Computed values

## hexagonal PbBeSSe in P6̄m2
rev-vdW-DF2 results
average volume per atom: 24.6 Å^3/atom